Calculated properties

We ran RPBE-D3//r²SCAN+rVV10 on ZrCp(NMe2)3 adsorbed on a free monolayer of h-BN (undissociated, 0.74 molecules/nm²) (remark: not checked against measurements) and found that its adsorption energy (negative if bound) is -0.66 eV.
We ran r²SCAN on C on N's site next to a vacancy of N in wurtzite AlN (P63mc) (in its lowest form at each charge) (remark: not checked against measurements) and found that its transition level above valence band (+1/0) is 0.98 eV, its pressure coefficient of the transition level's height above the valence band (+1/0) is -22 meV/GPa and its pressure coefficient of the transition level's depth below the conduction band (+1/0) is 64 meV/GPa.
When gaseous SeOF⁺ (singlet, cation of: fluorooxoselenium) is calculated with ωB97X-D3(BJ), the zero-point energy is 0.144 eV.
We ran harmonic transition-state theory on RPBE//rev-vdW-DF2 on H2O* → OH* + H* on Rh(111) precovered with 7.9 O/nm² (slab cell with a surface area of 1.01 nm²) (remark: the layer rearranges into a higher form than its reference, and a lower one may exist; the barrier may be too high, as the path starts above the reactants' lowest state; the search may have missed a lower arrangement of the layer) and found that its log10 of the forward rate constant in s⁻¹ (200 °C) is -7.6, its log10 of the forward rate constant in s⁻¹ (300 °C) is -4.0, its log10 of the forward rate constant in s⁻¹ (400 °C) is -1.5 and its log10 of the backward rate constant in s⁻¹ (300 °C, per site at unit coverages) is 6.3.